At the PBEsol on r²SCAN+rVV10 geometries level, Hf in place of Al at the 180° domain wall on (10-10) in wurtzite AlN (the zigzag inversion boundary IDB*, at +2% biaxial strain across the polar axis, charge +1, one defect per 93 Å² of wall) (remark: not checked against measurements; uncorrected for its images' field, which can attract the wall) shows a binding energy to the wall (positive if they attract) of 0.074 eV and a size of its energy difference between the two domains of 0.000 eV. According to DFT-PBEsol, ZrO2 (polar orthorhombic, No. 29) doped with Y and Ta on 3.12% and 3.12% of the cation sites respectively (0 GPa, Zr30YTaO64 quasirandom supercell, single configuration, single domain, 1-axis on the long axis, 3-axis on the polarization vector as defined from cubic fluorite) (remark: not checked against measurements) has an elastic constant C44 of 81 GPa, an elastic constant C55 of 83 GPa and an elastic constant C66 of 119 GPa. According to ωB97M-V/C-PCM//B3LYP-D4, Si-Si bond hydrolysis (Si cluster model: Si(SiH3)F2-SiH3, assisting ion: F⁻, solvent: water) (3 additional explicit water molecules, 1 M etchant, associative mechanism) (remark: this method missed its lab check) has a Gibbs energy barrier at 25 °C (largest rise from the reactants or any minimum reached first, even off the path) of 62.6 kJ/mol and a log10 of the Eyring rate per bond in s⁻¹ (25 °C, 1 mol/L of etchant) of 1.8. At the DFT-r2SCAN level, an ordered alloy with S substituting for 1 of 8 N atoms in aluminium nitride in P6_3mc (WZ structure, P3m1 Al8N7S cell, charge state q = 0, tension ∥ [0001], other σ_ij = 0) (remark: run without spin, though a magnetic state lies lower at the highest stress) shows a distance between the Al-N neighbours that the load stretches most (at 0% tensile strain) of 1.940 Å, a distance between the Al-N neighbours that the load stretches most (at 1% tensile strain) of 1.954 Å, a distance between the Al-N neighbours that the load stretches most (at 2.5% tensile strain) of 1.977 Å, a distance between the Al-N neighbours that the load stretches most (at 5% tensile strain) of 2.024 Å, a distance between the Al-N neighbours that the load stretches most (at 7.5% tensile strain) of 2.084 Å and a distance between the Al-N neighbours that the load stretches most (at 10% tensile strain) of 2.179 Å. At the optB88-vdW//r²SCAN+rVV10 level, the reaction [C2F3O2]* + HfCp(NMe2)3 → NMe2* + [C2F3O2]Hf(C5H5)(NMe2)2* (HfCp(NMe2)3 = (cyclopentadienyl)tris(dimethylamido)hafnium) at a full inhibitor layer of CF3COOH (bound by CF3COOH → C2O2F3* + ½ H2; 6.1 per nm²), less one molecule per cell, on Cu(111) (clean surface) (surface cell area 1.48 nm²) (remark: not checked against measurements) shows a reaction energy (from the separated reactants to the adsorbed products) of -1.59 eV. According to TASK, an As vacancy near the interface of Al2O3 on cation-terminated In0.5Ga0.5As(001) (7.9 Å into the In0.5Ga0.5As from interface 2, the lower cation-terminated (001) face of In0.5Ga0.5As against Al2O3, at a site bonded to 2 Ga + 2 In) (remark: one site in one model; one charge is only metastable; includes a wider rearrangement of the stack; the same calculation in HSE06 missed its lab check) has a transition level above valence band of In0.5Ga0.5As (-1/-2) of 1.03 eV. At the r²SCAN on r²SCAN+rVV10 geometries level, an N atom (bonded to 2 C and Zr) of intact adsorbed Zr(NMe2)4 on bare Mo(110) slab (surface concentration Γ = 0.89 nm⁻²) shows a Bader charge of N (ground state) of -1.29 e. According to DFT-r2SCAN, S substituting for O in monoclinic hafnium dioxide in P2_1/c (O site with Hf coordination number 3 and average bond distance 2.08 Å, supercell moment 1 μB for charge +5, 0 μB for charge +4) (remark: it has rearranged away from the named sites; one charge is never the lowest (negative U); the same atoms are lower as another defect; an unsure charge correction; one charge would lose its carrier to a band; such energies were too low in their lab check) has a vertical emission energy if radiative (electron capture at charge +5) of 3.70 eV. At the DFT-HSE06 level, a Si dangling bond (backed by three N) with Sb in place of the Si near the interface of SiO2 on Si3N4 (2.0 Å into the amorphous Si3N4 from interface 1) (remark: one site in one model; one charge is only metastable; the glass itself may hold the carrier; this method missed its lab check) shows a transition level above valence band of amorphous Si3N4 (0/-1) of 4.48 eV. At the r²SCAN ΔSCF on r²SCAN+rVV10 geometries level, an O atom (in a molecule with no bond to the surface; bonded to C; accepting 2 H bonds from O) of intact adsorbed acetylacetone (enol) on a-SiO2 (4.1 OH/nm²) (surface concentration Γ = 0.69 nm⁻²) (remark: its lab check passed, but had no case like this; one small patch, and a learned potential made the glass; the surface is metastable, as it has a lower form) shows a core-level O 1s binding energy (from the vacuum level of the adsorbate-free surface, calibrated to one measured line) of 537.63 eV, a core-level O 1s binding-energy shift (relative to the substrate's own line) of -0.57 eV, an initial-state part of the O 1s shift (relative to the substrate's own line) of -0.08 eV and a final-state (screening) part of the O 1s shift (relative to the substrate's own line) of -0.49 eV. According to r²SCAN+rVV10, the reaction Si-O + HF → Si-F + H-O of one molecule with one Si-O bond in amorphous Si28B6P4O75 (BPSG, 3 B : 2 P : 14 Si) (TS, one representative site with initial d(Si–O) = 1.62 Å and ∠Si–O–Si = 143°, attacked Si neighbors 4 O, leaving O neighbors 2 Si) (remark: the glass is a bond-switching model; the highest of 2 saddles) has an imaginary wavenumber with the rest of the glass held still of 238 cm-1, a distance from the attacked Si to the leaving O of 1.79 Å, a distance from the attacked Si to the molecule's F of 1.88 Å, a distance from the molecule's F to the transferred H of 1.33 Å and a distance from the leaving O to the transferred H of 1.08 Å. At the r²SCAN-D4/SMD//B3LYP-D4 level, the aqueous reaction with reactants Br2 and In(OH)2(PH2)(H2O) and products PH2Br and InBr(OH)2(H2O) (purely implicit solvation in pure water, undissociated molecules at 1 M) (remark: checked against only a few measurements) shows a Gibbs energy of reaction at 25 °C of -193.4 kJ/mol. At the PBEsol + a Boltzmann size-effect model level, delta-dinickel silicide (monocrystalline, zero surface specularity, mean over crystallographic orientations) (remark: not checked against measurements; its bulk resistivity comes from a calculation that missed its lab check) shows a thin-film resistivity at 295 K (5 nm thick) of 29.0 μΩ cm, a thin-film resistivity at 295 K (10 nm thick) of 23.2 μΩ cm, a thin-film resistivity at 295 K (20 nm thick) of 20.2 μΩ cm and a thin-film resistivity at 295 K (50 nm thick) of 18.5 μΩ cm. At the DD-r²SCAN level, a Zn interstitial defect in elemental silicon (spin state with total moment 0 μB for defect charge +2 and 1 μB for defect charge +1) (remark: such values missed their lab check) shows a relaxation energy (charge +2, from the geometry of charge +1) of 0.01 eV, a Huang Rhys factor (charge +2, from the geometry of charge +1) of 0.33, an effective phonon energy (charge +2, along the +2/+1 configuration coordinate) of 34 meV, a relaxation energy (charge +1, from the geometry of charge +2) of 0.01 eV, a Huang Rhys factor (charge +1, from the geometry of charge +2) of 0.33 and an effective phonon energy (charge +1, along the +2/+1 configuration coordinate) of 34 meV. According to r²SCAN+rVV10, Zr_Hf in free-standing monolayer 1T-HfSe2 (remark: not checked against measurements) has a formation energy when neutral (from hcp Zr and hcp Hf) of -0.08 eV. According to DFT-r2SCAN, monoclinic Hf0.5Zr0.5O2 of space group P21/c doped with Y (6.25% of cation sites) and Gd (6.25% of cation sites), compensated by vacancies on 3.12% of O sites (no applied stress, one SQS realization with cell contents Hf14Zr14Y2Gd2O62) has a mean static permittivity (at fixed strain) of 18.7, a lowest principal static permittivity (at fixed strain) of 16.1, a middle principal static permittivity (at fixed strain) of 19.2 and a highest principal static permittivity (at fixed strain) of 20.8.